crystal; symmetry; case; theory; remark; specific surface energy [J m-2]
BaLaAgS3; P21/m; (010) surface, 4.2 Å film; BLYP; doubtful: it includes the strain energy of another functional's geometry; 0.34
AgRbS3; No. 15; (001) slab, 3.5 Å thick film; DFT-LDA; doubtful: it includes the strain energy of another functional's geometry; 0.26
Sn6Co4Mg; No. 121; (001) slab, 14.0 Å thick film; DFT (PBEsol); -; 1.25
ScSb; P63/mmc; (11-20) surface, 6.1 Å film; mBEEF; doubtful: it includes the strain energy of another functional's geometry; 1.11
Mg4Pd2Ag3; P-3m1; (10-10) surface, 7.8 Å film; DFT (PBEsol); -; 1.27
sodium monouranate (Na2UO4); No. 55; (100) slab, 8.5 Å thick film; r2SCAN meta-GGA; -; 0.59
Sc4ZnC2Bi; No. 187; (11-20) slab, 6.7 Å thick film; HSE06 hybrid DFT; doubtful: it includes the strain energy of another functional's geometry; 1.22
Mo3Ta3C4; No. 99; (110) slab, 6.6 Å thick film; r2SCAN meta-GGA; -; 1.84
CdAuCs2O; No. 11; (010) slab, 4.9 Å thick film; DFT (PBEsol); -; 0.23
Ag2Pd3Y3; No. 193; (10-11) slab, 4.4 Å thick film; r2SCAN meta-GGA; -; 1.15
Al3PAs2; No. 36; (010) slab, 10.3 Å thick film; SevenNet-0 (machine-learned potential); -; 0.61
Zn3Rh2Ca4; No. 12; (001) slab, 13.1 Å thick film; PET-OMat-S (machine-learned potential); -; 0.31
Sc4ZrZn; P4/mmm; (110) surface, 6.8 Å film; r2SCAN meta-GGA; -; 1.33
Bi3Au2; No. 194; (0001) slab, 20.0 Å thick film; rev-vdW-DF2; doubtful: it includes the strain energy of another functional's geometry; 0.61
Li-aegirine (FeLiSi2O6); No. 15; (001) slab, 9.9 Å thick film; r2SCAN+rVV10; not the ground state; 1.56
Ru6Nb2TaTi3; No. 164; (10-10) slab, 11.4 Å thick film; HISS; doubtful: it includes the strain energy of another functional's geometry; 2.79
Ca2Sn2AsP; P4mm; (110) surface, 11.8 Å film; HSE06 hybrid DFT; doubtful: it includes the strain energy of another functional's geometry; 0.44
TiRhCu2; I4/mmm; (100) surface, 3.6 Å film; MACE-MPA-0 (machine-learned potential); -; 1.72
LaPtPdAl2; P4/nmm; (100) surface, 4.4 Å film; DFT (PBEsol); -; 1.30
ZrY5N6; No. 12; (010) slab, 15.3 Å thick film; r2SCAN+SOC; doubtful: it includes the strain energy of another functional's geometry; 2.22
ZnSr2Ba; No. 99; (110) slab, 11.4 Å thick film; SCAN+rVV10; doubtful: it includes the strain energy of another functional's geometry; 0.50
MnCoGe; P-62m; (10-10) surface, 15.8 Å film; HSE06 hybrid DFT; doubtful: it includes the strain energy of another functional's geometry; 1.58
Ta2NbRu2Cu; P4mm; (110) surface, 6.4 Å film; r2SCAN meta-GGA; -; 2.27
Y2RuNi; P4/mmm; (110) surface, 4.7 Å film; DFT-LDA; doubtful: it includes the strain energy of another functional's geometry; 1.60